crystal; system; theory; remark; areal density of O(film)–Pd(electrode) contacts [per nm²]; smallest interatomic separation between film-side O and electrode-side Pd [Å]; average O(film)–Pd(electrode) contact distance [Å]; areal density of K(film)–Pd(electrode) contacts [per nm²]; smallest interatomic separation between film-side K and electrode-side Pd [Å]; average K(film)–Pd(electrode) contact distance [Å]
metal-ferroelectric-metal stack of (001)-oriented P4mm KNbO3 and Pd(001) electrodes at zero bias; 16 cation planes thick, ending in NbO2 below and KO above, fcc Pd strained to fit the film, abrupt single-domain model, polarized toward the top interface, reached by spontaneous reversal from the opposite polarity, at the interface that the polarization points toward; r2SCAN+rVV10; not checked against measurements; 6.3; 2.30; 2.30; 31.7; 2.76; 3.49